When the reaction Ru(cymene)(chd)* → Ru(cyclo[CH2CHCHCHCHCH])(cymene)* + H* on Ru(10-11) (chd: 1,3-cyclohexadiene, cymene: p-cymene) is calculated with rev-vdW-DF2 (remark: a lower path, on which other bonds change too, may exist), the C-H bond length in the transition state (breaking bond) is 1.52 angstrom, the TS imaginary mode frequency with a frozen slab (absolute value) is 545 cm-1, the net adsorbate charge at the transition state from Bader analysis is -0.03 e and the zero-point energy contribution to the forward activation barrier is -0.12 eV.
We ran rev-vdW-DF2 on the surface reaction cyclo[CH(CH3)CH2CH2CH2CH2](ads) → cyclo[C(CH3)CH2CH2CH2CH2](ads) + H(ads) on Rh(211) and found that its C-H bond length in the transition state (breaking bond) is 1.46 angstrom, its TS imaginary mode frequency with a frozen slab (absolute value) is 698 cm-1, its net adsorbate charge at the transition state from Bader analysis is 0.10 e and its zero-point energy contribution to the forward activation barrier is -0.15 eV.
We ran rev-vdW-DF2 on the reaction CH3CH2OH* → CH2CH2OH* + H* on Cu(111) and found that its C-H bond length in the transition state (breaking bond) is 1.72 angstrom, its TS imaginary mode frequency with a frozen slab (absolute value) is 878 cm-1, its net adsorbate charge at the transition state from Bader analysis is -0.22 e and its zero-point energy contribution to the forward activation barrier is -0.17 eV.
When the surface reaction cyclo[CCHCHCHCHCH](ads) → cyclo[CCCHCHCHCH](ads) + H(ads) on Mo(110) is calculated with rev-vdW-DF2, the C-H bond length in the transition state (breaking bond) is 1.52 angstrom, the TS imaginary mode frequency with a frozen slab (absolute value) is 1023 cm-1, the net adsorbate charge at the transition state from Bader analysis is -1.56 e and the zero-point energy contribution to the forward activation barrier is -0.15 eV.
When loss of hydrogen to the surface, cyclo[CH2CH2CH2CH2CH2CH2CHCH]* → cyclo[CH2CH2CH2CHCH2CH2CHCH]* + H*, on Al-terminated θ-CuAl2(001) is calculated with rev-vdW-DF2, the C-H bond length in the transition state (breaking bond) is 1.67 angstrom, the TS imaginary mode frequency with a frozen slab (absolute value) is 1095 cm-1, the net adsorbate charge at the transition state from Bader analysis is -1.96 e and the zero-point energy contribution to the forward activation barrier is -0.20 eV.
When the reaction NiCp(NO)* → Ni(cyclo[CCHCHCHCH])(NO)* + H* on Al/Ni-terminated NiAl(110) is calculated with rev-vdW-DF2, the C-H bond length in the transition state (breaking bond) is 1.69 angstrom, the TS imaginary mode frequency with a frozen slab (absolute value) is 972 cm-1, the net adsorbate charge at the transition state from Bader analysis is -2.09 e and the zero-point energy contribution to the forward activation barrier is -0.21 eV.
We ran rev-vdW-DF2 on the dissociation of adsorbed cyclo[CH2CHCHCHCHCH] into adsorbed C6H6 and H on the Co(0001) surface and found that its C-H bond length in the transition state (breaking bond) is 1.39 angstrom, its TS imaginary mode frequency with a frozen slab (absolute value) is 833 cm-1, its net adsorbate charge at the transition state from Bader analysis is -0.56 e and its zero-point energy contribution to the forward activation barrier is -0.15 eV.
When the loss of one H atom from adsorbed CH2NC to the Co/Si-terminated CoSi(100) surface, leaving CHNC* and H* is calculated with rev-vdW-DF2, the C-H bond length in the transition state (breaking bond) is 1.71 angstrom, the TS imaginary mode frequency with a frozen slab (absolute value) is 654 cm-1, the net adsorbate charge at the transition state from Bader analysis is -1.05 e and the zero-point energy contribution to the forward activation barrier is -0.14 eV.
We ran rev-vdW-DF2 on the reaction CH3N(C)CH2CCH2* + O* → CH3N(C)CH2CCH* + OH* on the Ni(111) surface and found that its C-H bond length in the transition state (breaking bond) is 1.39 angstrom, its H···O distance in the TS geometry (bond making) is 1.31 angstrom, its TS imaginary mode frequency with a frozen slab (absolute value) is 1468 cm-1, its net adsorbate charge at the transition state from Bader analysis is -1.32 e and its zero-point energy contribution to the forward activation barrier is -0.12 eV.
We ran rev-vdW-DF2 on CH2CH(O)CHC* → CHCH(O)CHC* + H* on Ir(111) and found that its C-H bond length in the transition state (breaking bond) is 1.56 angstrom, its TS imaginary mode frequency with a frozen slab (absolute value) is 799 cm-1, its net adsorbate charge at the transition state from Bader analysis is -0.83 e and its zero-point energy contribution to the forward activation barrier is -0.14 eV.
We ran rev-vdW-DF2 on the reaction Zr(Cp)* → Zr(cyclo[CCHCHCHCH])* + H* on Si-terminated ZrSi2(021) (axes c < a < b) and found that its C-H bond length in the transition state (breaking bond) is 2.03 angstrom, its TS imaginary mode frequency with a frozen slab (absolute value) is 148 cm-1, its net adsorbate charge at the transition state from Bader analysis is -0.12 e and its zero-point energy contribution to the forward activation barrier is -0.15 eV.
When the elementary step CH3CH(CH3)NCCH2* + * → CH3C(CH3)NCCH2* + H* on NiSi2(111) with Si termination is calculated with rev-vdW-DF2, the C-H bond length in the transition state (breaking bond) is 1.66 angstrom, the TS imaginary mode frequency with a frozen slab (absolute value) is 705 cm-1, the net adsorbate charge at the transition state from Bader analysis is -2.09 e and the zero-point energy contribution to the forward activation barrier is -0.18 eV.
We ran rev-vdW-DF2 on the elementary step CHOH* + * → COH* + H* on TaSi2(10-12) with Si termination (remark: the surface itself rearranges) and found that its C-H bond length in the transition state (breaking bond) is 1.74 angstrom, its TS imaginary mode frequency with a frozen slab (absolute value) is 900 cm-1, its net adsorbate charge at the transition state from Bader analysis is -1.32 e and its zero-point energy contribution to the forward activation barrier is -0.16 eV.